Simulation summary

formula; system; theory; remark; result
EtNH2 adsorbed on α-cristobalite SiO2(101) with 4.9 single silanols per nm²; coverage 0.61 × 10¹⁴ cm⁻², molecular state; r²SCAN+rVV10; -; "q_ads (Bader, net) 0.11 e; change in vacuum level on adsorption -0.42 eV"
tetragonal Hf0.5Zr0.5O2 in P42/nmc with La at 3.12% and Y at 3.12% of the cation sites and O vacancies at 1.56% of the O sites for charge neutrality; σ = 0, single SQS configuration, Hf15Zr15LaYO63; HSE06 on r²SCAN+rVV10 geometries; "not checked against measurements; the tetragonal cell is distorted, and is tetragonal only on average"; calculated Eg (counting any defect levels) 5.61 eV
the aqueous cleavage of the Si-N bond of Si(NH2)2(OH)-NHSiH3 (a cluster model of silicon nitride) by H2O2 (keeping its O-O bond); 3 further explicit waters, etchant at 1 mol/L, associative path; PBE0-D3(BJ)/SMD//B3LYP-D4; this method missed its lab check; "TS4 Gibbs energy ΔG referenced to the separate reactants at 25 °C (Si–N bond rupture) 35.8 kJ mol⁻¹; ΔGPC relative to isolated reactants (T = 25 °C) -34.0 kJ mol⁻¹"
gas-phase reaction Cu(iPr-amd) → Cu + iPr-amd; iPr-amd: N,N'-diisopropylacetamidinate; a collision-limit estimate on PBE0-D3(BJ) with Lindemann falloff; not checked against measurements; common logarithm of an upper bound to k in s⁻¹ at 300 °C, N2 bath gas at 100 Pa -5.7